{"formula": "Ge₂SeS", "sg": "Pmc2₁", "xc": "DFT-r2SCAN", "formation energy from the elements [eV/atom]": -0.22}
{"formula": "Hg₄Sb₂ONF₁₂", "sg": "F-43m", "xc": "r2SCAN+rVV10", "formation energy from the elements [eV/atom]": -1.80}
{"formula": "SrCu₃O₄", "sg": "Pm-3n", "xc": "DFT-HSE06", "formation energy from the elements [eV/atom]": -1.16}
{"formula": "Cu₂ZnNiO₄", "sg": "P2/c", "xc": "r2SCAN+U", "formation energy from the elements [eV/atom]": -1.09}
{"formula": "ZnAlON", "sg": "Pna2₁", "xc": "r2SCANh", "formation energy from the elements [eV/atom]": -1.70}
{"formula": "LiMgIn3P4", "sg": "I222", "xc": "r2SCAN+rVV10", "formation energy from the elements [eV/atom]": -0.48}
{"formula": "ThPo₂Te₃", "sg": "Cmcm", "xc": "r2SCAN+D4", "formation energy from the elements [eV/atom]": -0.61}
{"formula": "BSO4F", "sg": "P3", "xc": "DFT-r2SCAN", "formation energy from the elements [eV/atom]": -1.85}
{"formula": "SrLaZnTl", "sg": "F-43m", "xc": "DFT-r2SCAN", "formation energy from the elements [eV/atom]": -0.39}
{"formula": "TlCuCd₂Sb₂Se₂S₄", "sg": "Pmn2₁", "xc": "DFT-r2SCAN", "formation energy from the elements [eV/atom]": -0.39}
{"formula": "DyScZn₂Ga₂", "sg": "P3m1", "xc": "DFT-PBEsol", "formation energy from the elements [eV/atom]": -0.61}
{"formula": "TiV₄C₄", "sg": "C2/m", "xc": "DFT-PBEsol", "formation energy from the elements [eV/atom]": -0.68}